Computed values

Calculations on COSe [R3m, rhombohedral] (on the lattice of COS) with vdW-DF3-opt1 yield an elastic constant C33 of 73.52 GPa, an elastic constant C44 of 4.88 GPa and a Poisson's ratio (Hill average) of 0.284.

With DFT-PBEsol, we obtain for Y2RuPt3Si4 [P-4m2] an elastic constant C33 of 261.8 GPa, an elastic constant C44 of 76.39 GPa, a Poisson's ratio (Hill average) of 0.313, a longitudinal speed of sound in a polycrystal of 5.330 km/s, a transverse speed of sound in a polycrystal of 2.780 km/s and an elastic Debye temperature of 362.9 K.

Calculations on Cs2SnClBr5 [I4mm, tetragonal] with DFT-PBEsol yield an elastic constant C33 of 17.17 GPa, an elastic constant C44 of 7.70 GPa, a Poisson's ratio (Hill average) of 0.264, a longitudinal speed of sound in a polycrystal of 2.102 km/s, a transverse speed of sound in a polycrystal of 1.190 km/s and an elastic Debye temperature of 121.1 K.

With DFT-PBEsol, we obtain for the Nb-Au-Cd compound Nb2Au4Cd3 [P-3m1, trigonal] (on the lattice of Zr2Au4Cd3) an elastic constant C33 of 138.5 GPa, an elastic constant C44 of 26.09 GPa, a Poisson's ratio (Hill average) of 0.380, a longitudinal speed of sound in a polycrystal of 3.355 km/s, a transverse speed of sound in a polycrystal of 1.476 km/s and an elastic Debye temperature of 186.5 K.

With DFT-HSE06, we obtain for LiAgAlGaS4 [I-4] an elastic constant C33 of 73.74 GPa, an elastic constant C44 of 33.74 GPa, a Poisson's ratio (Hill average) of 0.313, a longitudinal speed of sound in a polycrystal of 5.072 km/s, a transverse speed of sound in a polycrystal of 2.648 km/s and an elastic Debye temperature of 320.9 K.

Calculations on ZnPbO3 (zinc lead oxide) [R32, rhombohedral] with DFT (LDA) yield an elastic constant C33 of 190.9 GPa, an elastic constant C44 of 45.28 GPa, a Poisson's ratio (Hill average) of 0.357, a longitudinal speed of sound in a polycrystal of 5.080 km/s, a transverse speed of sound in a polycrystal of 2.393 km/s and an elastic Debye temperature of 349.3 K.

Calculations on TiGeO4 [I-4m2] with AM05 yield an elastic constant C33 of 251.5 GPa, an elastic constant C44 of 56.66 GPa, a Poisson's ratio (Hill average) of 0.341, a longitudinal speed of sound in a polycrystal of 7.927 km/s, a transverse speed of sound in a polycrystal of 3.897 km/s and an elastic Debye temperature of 582.1 K.

Calculations on Z-phase TaCrN [P4/nmm] with DFT-r2SCAN yield an elastic constant C33 of 516.8 GPa, an elastic constant C44 of 139.8 GPa, a Poisson's ratio (Hill average) of 0.255, a longitudinal speed of sound in a polycrystal of 6.788 km/s, a transverse speed of sound in a polycrystal of 3.891 km/s and an elastic Debye temperature of 577.8 K.

Calculations on the Mg-Y-Ga compound MgY3Ga2 [P4/mmm, tetragonal] with DFT-HSE06 yield an elastic constant C33 of 86.81 GPa, an elastic constant C44 of 57.40 GPa, a Poisson's ratio (Hill average) of 0.229, a longitudinal speed of sound in a polycrystal of 4.739 km/s, a transverse speed of sound in a polycrystal of 2.810 km/s and an elastic Debye temperature of 320.6 K.

With DFT-HSE06, we obtain for Pt5AlGe [P4/mmm] an elastic constant C33 of 316.1 GPa, an elastic constant C44 of 102.6 GPa, a Poisson's ratio (Hill average) of 0.322, a longitudinal speed of sound in a polycrystal of 4.581 km/s, a transverse speed of sound in a polycrystal of 2.348 km/s and an elastic Debye temperature of 314.5 K.

With DFT-PBEsol, we obtain for the V-Cr-Ru compound V2CrRu9 [P4/mmm, tetragonal] an elastic constant C33 of 456.0 GPa, an elastic constant C44 of 213.4 GPa, a Poisson's ratio (Hill average) of 0.277, a longitudinal speed of sound in a polycrystal of 6.885 km/s, a transverse speed of sound in a polycrystal of 3.827 km/s and an elastic Debye temperature of 537.4 K.

Calculations on CaRu2BPb2 [P4/mmm] with DFT-PBEsol yield an elastic constant C33 of 124.8 GPa, an elastic constant C44 of 23.20 GPa, a Poisson's ratio (Hill average) of 0.304, a longitudinal speed of sound in a polycrystal of 4.166 km/s, a transverse speed of sound in a polycrystal of 2.211 km/s and an elastic Debye temperature of 274.4 K.

With DFT-PBEsol, we obtain for Mo3Al4 [I4/mmm] an elastic constant C33 of 243.5 GPa, an elastic constant C44 of 116.7 GPa and a Poisson's ratio (Hill average) of 0.307.

Calculations on Pd8Ge (palladium germanide) [I4/mmm, tetragonal] with DFT-PBEsol yield an elastic constant C33 of 227.2 GPa, an elastic constant C44 of 70.14 GPa, a Poisson's ratio (Hill average) of 0.400, a longitudinal speed of sound in a polycrystal of 4.667 km/s, a transverse speed of sound in a polycrystal of 1.909 km/s and an elastic Debye temperature of 264.0 K.

With DFT-r2SCAN, we obtain for Ba4As2O [I4mm, tetragonal] an elastic constant C33 of 65.79 GPa, an elastic constant C44 of 16.15 GPa, a Poisson's ratio (Hill average) of 0.289, a longitudinal speed of sound in a polycrystal of 3.606 km/s, a transverse speed of sound in a polycrystal of 1.964 km/s and an elastic Debye temperature of 203.3 K.

Calculations on Ag8Ge (silver germanide) [I4/mmm, tetragonal] with DFT-r2SCAN yield an elastic constant C33 of 123.3 GPa, an elastic constant C44 of 41.92 GPa, a Poisson's ratio (Hill average) of 0.376, a longitudinal speed of sound in a polycrystal of 3.703 km/s, a transverse speed of sound in a polycrystal of 1.651 km/s and an elastic Debye temperature of 214.5 K.

With r²SCAN+D3(BJ), we obtain for NbSn3SSe7 [P3m1, trigonal] an elastic constant C33 of 32.93 GPa, an elastic constant C44 of 10.20 GPa and a Poisson's ratio (Hill average) of 0.239.

Calculations on the La-Pd-Ni compound LaPd3Ni2 [P6/mmm, hexagonal] with N12 yield an elastic constant C33 of 224.9 GPa, an elastic constant C44 of 62.47 GPa, a Poisson's ratio (Hill average) of 0.326, a longitudinal speed of sound in a polycrystal of 4.655 km/s, a transverse speed of sound in a polycrystal of 2.367 km/s and an elastic Debye temperature of 310.2 K.

Calculations on ScTlSe2 [R-3m] with DFT-r2SCAN yield an elastic constant C33 of 87.69 GPa, an elastic constant C44 of 29.27 GPa, a Poisson's ratio (Hill average) of 0.255, a longitudinal speed of sound in a polycrystal of 3.647 km/s, a transverse speed of sound in a polycrystal of 2.091 km/s and an elastic Debye temperature of 232.9 K.

With DFT-PBEsol, we obtain for LaCdPO [R-3m] an elastic constant C33 of 148.0 GPa, an elastic constant C44 of 48.76 GPa, a Poisson's ratio (Hill average) of 0.272, a longitudinal speed of sound in a polycrystal of 4.937 km/s, a transverse speed of sound in a polycrystal of 2.762 km/s and an elastic Debye temperature of 338.7 K.

With DFT-PBEsol, we obtain for the Ni-Ag-Al compound Ni2AgAl4 [R-3m, rhombohedral] an elastic constant C33 of 181.8 GPa, an elastic constant C44 of 45.88 GPa, a Poisson's ratio (Hill average) of 0.386, a longitudinal speed of sound in a polycrystal of 5.178 km/s, a transverse speed of sound in a polycrystal of 2.230 km/s and an elastic Debye temperature of 299.8 K.

With DFT-r2SCAN, we obtain for NiWAs2 (nickel tungsten arsenide) [P63/mmc, hexagonal] (on the lattice of NiWP2) an elastic constant C33 of 480.1 GPa, an elastic constant C44 of 215.4 GPa, a Poisson's ratio (Hill average) of 0.311, a longitudinal speed of sound in a polycrystal of 6.300 km/s, a transverse speed of sound in a polycrystal of 3.300 km/s and an elastic Debye temperature of 462.3 K.

Calculations on the Ni-Ag-Cu compound Ni2AgCu3 [P4/mmm, tetragonal] with DFT-PBEsol yield an elastic constant C33 of 182.3 GPa, an elastic constant C44 of 100.2 GPa, a Poisson's ratio (Hill average) of 0.369, a longitudinal speed of sound in a polycrystal of 4.972 km/s, a transverse speed of sound in a polycrystal of 2.268 km/s and an elastic Debye temperature of 333.5 K.

With DFT-r2SCAN, we obtain for the Ca-Tl-Bi compound CaTl2Bi2 [P63/mmc, hexagonal] an elastic constant C33 of 45.04 GPa, an elastic constant C44 of 9.66 GPa, a Poisson's ratio (Hill average) of 0.324, a longitudinal speed of sound in a polycrystal of 2.374 km/s, a transverse speed of sound in a polycrystal of 1.212 km/s and an elastic Debye temperature of 121.8 K.

With DFT-PBEsol, we obtain for the La-Co-Bi compound La4CoBi2 [I4/mmm, tetragonal] an elastic constant C33 of 100.5 GPa, an elastic constant C44 of 19.04 GPa, a Poisson's ratio (Hill average) of 0.298, a longitudinal speed of sound in a polycrystal of 3.368 km/s, a transverse speed of sound in a polycrystal of 1.808 km/s and an elastic Debye temperature of 191.6 K.

Calculations on the V-Ru compound VRu7 [P-6m2, hexagonal] with DFT-PBEsol yield an elastic constant C33 of 636.6 GPa, an elastic constant C44 of 187.0 GPa, a Poisson's ratio (Hill average) of 0.256, a longitudinal speed of sound in a polycrystal of 7.018 km/s, a transverse speed of sound in a polycrystal of 4.022 km/s and an elastic Debye temperature of 561.9 K.

With DFT-HSE06, we obtain for YTaGe (yttrium tantalum germanide) [P4/nmm, tetragonal] an elastic constant C33 of 202.8 GPa, an elastic constant C44 of 70.89 GPa and a Poisson's ratio (Hill average) of 0.294.

With DFT-PBEsol, we obtain for TiMoMgC (titanium molybdenum magnesium carbide) [P63mc, hexagonal] an elastic constant C33 of 209.4 GPa, an elastic constant C44 of 64.18 GPa, a Poisson's ratio (Hill average) of 0.234, a longitudinal speed of sound in a polycrystal of 6.718 km/s, a transverse speed of sound in a polycrystal of 3.961 km/s and an elastic Debye temperature of 536.1 K.

Calculations on ScAl3S4F4 [P3m1, trigonal] with rVV10 yield an elastic constant C33 of 25.51 GPa, an elastic constant C44 of 11.60 GPa and a Poisson's ratio (Hill average) of 0.314.

Calculations on LiScSeTe [R3m, rhombohedral] with DFT-PBEsol yield an elastic constant C33 of 21.43 GPa, an elastic constant C44 of 6.71 GPa, a Poisson's ratio (Hill average) of 0.408, a longitudinal speed of sound in a polycrystal of 3.024 km/s, a transverse speed of sound in a polycrystal of 1.194 km/s and an elastic Debye temperature of 132.1 K.

With DFT-PBEsol, we obtain for BaSrSc4O8 (barium strontium scandium oxide) [P-31m, trigonal] an elastic constant C33 of 113.7 GPa, an elastic constant C44 of 34.45 GPa and a Poisson's ratio (Hill average) of 0.434.

Calculations on the Sc-Pd-Ga compound Sc5PdGa4 [P4/mmm, tetragonal] with DFT-PBEsol yield an elastic constant C33 of 112.4 GPa, an elastic constant C44 of 67.56 GPa, a Poisson's ratio (Hill average) of 0.310, a longitudinal speed of sound in a polycrystal of 5.054 km/s, a transverse speed of sound in a polycrystal of 2.651 km/s and an elastic Debye temperature of 336.7 K.